Sc3RuGa2AlGe2 [#38] by DFT (r2SCAN) => ρλ product along the least favorable axis 57.4 ×10⁻¹⁶ Ω m²